Ti4CAs2N [#164] by DFT-r2SCAN -> Drude plasma frequency 3.34 eV, Fermi-surface rms average of v_F 3.33 ×10⁵ m/s, ρ_0 × λ 15.4 ×10⁻¹⁶ Ω m², ω_p,min 3.31 eV, maximum plasma frequency 3.36 eV, electrical resistivity times electron mean free path (ρ·λ) for transport along the best axis 14.8 ×10⁻¹⁶ Ω m²
Ca2Co3O8 [#186] by r2SCAN+U -> magnetization 0.23 T
Sm3Co2Ge4 [#12] by DFT-r2SCAN -> shear modulus G 55.9 GPa, modulus of elasticity 139 GPa, Poisson's ratio (μ) 0.25, D_calc 8.04 g cm⁻³, bulk modulus of elasticity 91.5 GPa, A^U 0.57
Na2LaBiSe4 [#10] by r2SCAN+rVV10 -> NN Bi–Se separation 2.95 angstrom, NN La–Se separation 3.00 angstrom, NN Na–Se separation 3.01 angstrom
Rb2TcIBr5 [#107] by r2SCAN+rVV10 -> formation energy relative to the convex hull 8 meV/atom, cohesive energy per atom 3.15 eV per atom, D_calc 4.46 g cm⁻³, E_form (SOC) -1.237 eV per atom
CsNb4Cl11 [#51] by DFT-r2SCAN -> mean atoms-in-molecules (AIM) basin volume for Cs 38.3 Å3, mean atoms-in-molecules (AIM) basin volume for Nb 13.4 Å3, mean atoms-in-molecules (AIM) basin volume for Cl 27.2 Å3
K2GeSe3 [#2] by r2SCAN+rVV10 -> average QTAIM charge of K 0.82 e, average QTAIM charge of Ge 1.03 e, average QTAIM charge of Se -0.89 e
La3SbN [P63/mmc] by r2SCAN+rVV10 -> Drude plasma frequency 3.03 eV, Fermi-surface rms average of v_F 3.99 ×10⁵ m/s, ρ_0 × λ 23.4 ×10⁻¹⁶ Ω m², ω_p,min 2.94 eV, maximum plasma frequency 3.20 eV, electrical resistivity times electron mean free path (ρ·λ) for transport along the best axis 19.8 ×10⁻¹⁶ Ω m²
Sr2MgIn [#63] by DFT-r2SCAN -> mean atoms-in-molecules (AIM) basin volume for Sr 25.0 Å3, mean atoms-in-molecules (AIM) basin volume for Mg 24.7 Å3, mean atoms-in-molecules (AIM) basin volume for In 64.6 Å3
La2Ni3AgSn4 [#115] by DFT-r2SCAN -> average volume per atom 21.2 Å3/atom
CoPd2Pt [#99] by DFT-r2SCAN -> width of the hyperbolic frequency range 0.00 eV, average interband ε₂ between 800 and 2500 nm 50
CrIr5 [#65] by DFT-r2SCAN -> mean atoms-in-molecules (AIM) basin volume for Cr 8.7 Å3, mean atoms-in-molecules (AIM) basin volume for Ir 15.0 Å3
Li2Pb2WO6 [P-3] by r2SCAN+rVV10 -> calculated lowest direct bandgap including spin-orbit interaction 2.89 eV
Zn2Ni3O8 [P63mc] by DFT-HSE06 -> calculated direct gap E_g^dir 1.97 eV, calculated electronic band gap E_g with SOC included 1.83 eV
La3CoZn [C2/m] by DFT-r2SCAN -> R at λ = 450 nm 59 %, R at λ = 550 nm 61 %, R at λ = 633 nm 58 %, R at λ = 650 nm 58 %
Na2CeCo3F12 [R-3m] by r2SCAN+U -> NN Co–F separation 1.95 angstrom, NN Ce–F separation 2.16 angstrom, NN Na–F separation 2.34 angstrom
Y2Sc3Si4 [#14] by DFT-r2SCAN -> elastic tensor component C11 168 GPa, elastic tensor component C12 61.3 GPa, elastic tensor component C13 53.9 GPa, elastic tensor component C22 170 GPa, elastic tensor component C23 48.3 GPa, elastic tensor component C33 175 GPa
PbNi(SeO3)2 [Cmc21] by r2SCAN+U -> V_zz at the Pb nucleus 4.80 ×10²¹ V/m², EFG asymmetry (Pb) 0.19, V_zz at the Ni nucleus 2.04 ×10²¹ V/m², EFG asymmetry (Ni) 0.03, absolute value of eQV_zz/h at the nickel nucleus 7.98 MHz, max. NQR freq. (Ni) 3.99 MHz
La5Si2Bi2 [#64] by r2SCAN+rVV10 -> formation enthalpy -0.97 eV per atom
TaFeNi2 [#123] by DFT-r2SCAN -> formation enthalpy -0.13 eV per atom
CaCuMnTe3 [#11] by r2SCAN+rVV10 -> NN Cu–Te separation 2.63 angstrom, NN Mn–Te separation 2.78 angstrom, NN Ca–Te separation 3.17 angstrom
KCuInCl5 [#15] by r2SCAN+rVV10 -> average volume per atom 25.7 Å3/atom
Th4P3N2 [#12] by DFT-r2SCAN -> interband part of Im ε(ω) at a photon energy of 3 eV 7.8, interband part of Im ε(ω) at a photon energy of 5 eV 9.5
V2ZnN [P63/mmc] by DFT-r2SCAN -> elastic tensor component C11 343 GPa, elastic tensor component C12 69.2 GPa, elastic tensor component C13 106 GPa, elastic tensor component C33 282 GPa, elastic tensor component C44 113 GPa